Calculated properties

compound & space group & system & functional & remark & result \\
\hline
InGeSb₂ & R3̄m, no. 166 & in the InSnSb₂ lattice & AM05 & without LO-TO splitting & highest zone-center phonon frequency 115 cm-1 \\
MgIn₂HfO₆ & R3, no. 146 & [112̄0] axis strained uniaxially by -4.5% & SevenNet-l3i5 (machine-learned potential) & - & lowest optical phonon at the zone centre (negative if imaginary) 114.2 cm⁻¹ \\
ordered Mg₀.₅Hg₀.₅O & R3̄m, no. 166 & - & MACE-MPA-0 (machine-learned potential) & - & elastic constant C44 8.03 GPa; Poisson's ratio (Hill average) 0.347 \\
SnPb₅Si₂ & I4̄, no. 82 & - & PET-OMAD-S (machine-learned potential) & - & volume 34.4 Å³/atom \\